First-principles data

## (2×1) Si(100) with F on every dimer atom, one each, etch step F2(g) → F (on a further Si and a further Si) + F (on its neighbour Si), with the surface's Si-Si parted (the first reaction of F2 near the Si-Si dimer bond of (*Ge)(*Si)(*SiF)SiF; Ge in place of one of the site's Si neighbours), simulation cell with a 1.18 nm² cross-section parallel to the surface
r2SCAN+rVV10 results
zero-point energy change upon adsorption prior to reaction: 0.03 eV
ΔE_ZPE for the reaction, from isolated reactants to product: 0.05 eV